A neutral tungsten vacancy (VW) in Ru₃W in P6₃/mmc (W-rich) was studied in r2SCAN, where its defect formation energy equals 3.2 eV.

Within the study of adsorption in HSE06+D4 (starting from r2SCAN+rVV10's structures), the (210) surface of Ge₃SiTe₄ in Pmn2₁ is found to have an E_ads(O) from HSE06+D4 of -0.39 eV, an E_ads(S) from HSE06+D4 of -0.66 eV and a HSE06-D4 adsorption energy of O relative to that of S of 0.267 eV.

The (017) surface of Ni₄P₄Y₃ in Immm was studied in RPBE, where its RPBE molecular adsorption energy of NH₃ equals -0.80 eV.

Within G0W0 with spin-orbit coupling, Ag₂CdSSnTe₃ in Cm is found to have a calculated bandgap energy of 0.5 eV.

ZrMoP in P-62m was studied in r2SCAN, where its ρ_calc equals 7.57 g cm⁻³, its E_hull (compound itself excluded from the hull) equals -34 meV per atom, its cohesive energy (E_coh) equals 5.97 eV per atom and its electronic DOS g(E_F) equals 0.38 per eV per atom.

Li2CdSiTe4 in I-42m was studied in the study of doping limits (r2SCAN, against HSE06's band edges), where its E_C − E_F at the n-type doping limit equals 0.80 eV and its p-type dopability limit above the valence band edge equals 0.71 eV.

TlMg16Ga7P8N32 in Cm was studied in r2SCANh, where its volume equals 11 Å³ per atom.

Sc4AsSe2 in Cmcm was studied in r2SCAN, where its ρ_calc equals 4.67 g cm⁻³, its E_hull (compound itself excluded from the hull) equals 86 meV per atom, its cohesive energy (E_coh) equals 4.88 eV per atom and its electronic DOS g(E_F) equals 0.67 per eV per atom.